LAK + Landauer transport predicts that N at the grain boundary of a Σ7 (321)[-111] symmetric tilt bicrystal of bcc W (interstitial, 5.32 solute atoms per nm²) (remark: the same calculation in r2SCAN missed its lab check on pure metals' clean boundaries; may not be converged) has a specific resistance added to the clean boundary's of 0.38 fΩ m², a specific resistance of 1.76 fΩ m², a mean electron reflection probability of 56.1 % and a Landauer conductance per area of 0.3189 ×10¹⁵ S/m².